DFT results

With rVV10, we obtain for a NaSrAs(110) slab (F-43m) (film 7.6 angstroms in thickness) (remark: doubtful: it includes the strain energy of another functional's geometry) a surface formation energy of 0.64 J m-2.
With PBEsol, we obtain for the (110) surface of Zr3ZnIn2 (P4/mmm) (4.4 Å film) a surface formation energy of 1.54 J m-2.
With PBEsol, we obtain for a Ba3Al2Ge2(100) slab (Immm) (film 4.3 angstroms in thickness) a surface formation energy of 0.71 J m-2.
Calculations on a Pt3Pd(0001) slab (P63/mmc) (film 9.3 angstroms in thickness) with r2SCAN yield a surface formation energy of 1.43 J m-2.
Calculations on a HfRhGe(10-10) slab (P-62m) (film 11.3 angstroms in thickness) with PET-OMat-S (machine-learned potential) yield a surface formation energy of 2.03 J m-2.
With HISS, we obtain for a La2RhSn4(010) slab (Amm2) (film 11.5 angstroms in thickness) (remark: doubtful: it includes the strain energy of another functional's geometry) a surface formation energy of 1.19 J m-2.
Calculations on a BeSnSb2(110) slab (I-42d) (film 6.4 angstroms in thickness) with rev-vdW-DF2 (remark: doubtful: it includes the strain energy of another functional's geometry) yield a surface formation energy of 0.73 J m-2.
With vdW-DF3-opt1, we obtain for an Ag8Cu(001) slab (P-1) (film 18.3 angstroms in thickness) (remark: doubtful: it includes the strain energy of another functional's geometry) a surface formation energy of 1.25 J m-2.
Calculations on the (11-20) surface of AgAl7 (R-3m) (7.2 Å film) with PBEsol yield a surface formation energy of 1.10 J m-2.
Calculations on a V2Mo13(010) slab (P-1) (film 12.7 angstroms in thickness) with r2SCAN yield a surface formation energy of 3.23 J m-2.
Calculations on the (100) surface of Mg2C3 (C2/m) (4.7 Å film) with HSE06 yield a surface formation energy of 1.34 J m-2.
With PBEsol, we obtain for a ZrAgAl(010) slab (Cmcm) (film 8.0 angstroms in thickness) a surface formation energy of 1.59 J m-2.